Computed values

With rSCAN, we obtain for Ba2TiSnO6 [Fm-3m] (at 2 GPa) a calculated band gap of 3.43 eV. With DFT-PBEsol, we obtain for K2O (potassium oxide) [Fm-3m, no. 225] a calculated band gap of 1.85 eV. With DFT-PBE, we obtain for O8SiTi3 [C2/m, no. 12] (on the lattice of Ge3SiO8) a calculated band gap of 1.57 eV. With DFT-PBEsol, we obtain for VOS [Pmn21] a calculated band gap of 0.00 eV.